DFT results

Pt$_9$ZnSb$_2$ (P4/mmm, tetragonal) by r2SCAN -> ω$_p$ 2.34 eV, Fermi-surface rms average of v$_F$ 2.96 ×10⁵ m/s, ρλ 28.8 ×10⁻¹⁶ Ω m², ω$_p$,min 2.02 eV, largest principal plasma frequency 2.48 eV, resistivity × MFP along the best axis 26.1 ×10⁻¹⁶ Ω m²
C$_8$H$_2$O$_3$Br$_2$ (P$\bar{1}$, triclinic) by r2SCAN+rVV10 -> number of 4p electrons per bromine atom in filled states 5.0, VBM-referenced center of mass of the occupied Br 4p partial DOS -1.95 eV
ScMnPd$_6$ (P4/mmm, tetragonal) by r2SCAN -> N(E$_F$) 0.82 per eV per atom
Y$_4$Te$_2$SeS (P2/m, monoclinic) by r2SCAN+rVV10 -> number of 4d electrons per yttrium atom in filled states 2.2, number of 5s electrons per tellurium atom in filled states 1.6, mean energy of the filled tellurium 5s states measured from the Fermi level -12.65 eV, number of 5p electrons per tellurium atom in filled states 4.6, mean energy of the filled tellurium 5p states measured from the Fermi level -4.23 eV, number of 4p electrons per selenium atom in filled states 4.5
La$_5$Ir$_2$Zn$_5$ (C2/m, monoclinic) by r2SCAN -> 44 component of the elastic stiffness tensor in Voigt notation 7.2 GPa, 55 component of the elastic stiffness tensor in Voigt notation 16.7 GPa, 66 component of the elastic stiffness tensor in Voigt notation 17.6 GPa, 15 component of the elastic stiffness tensor in Voigt notation -5.5 GPa, 25 component of the elastic stiffness tensor in Voigt notation 0.0 GPa, 35 component of the elastic stiffness tensor in Voigt notation -2.9 GPa
Ca$_3$Zn$_2$Sb$_4$ (C2/m, monoclinic) by r2SCAN+rVV10 -> interband ε$_2$ at 0.5 eV 5.4, interband ε$_2$ at 0.75 eV 2.7, interband ε$_2$ at 1 eV 2.6, interband ε$_2$ at 1.25 eV 2.7, interband ε$_2$ at 1.5 eV 3.5, interband ε$_2$ at 2 eV 6.7
MnCa2LiH6 (Fm-3m, No. 225) by r2SCAN -> E$_{form}$ -0.54 eV/atom
Sr6V9O2S22 (P-1) by r2SCAN -> effective density of states for holes at room temperature 2e+20 cm^-3, VB1–VB2 splitting in the spin channel of the VBM 0.02 eV, E$_{VBM}$ − E$_{VBM}$(opposite spin) 0.27 eV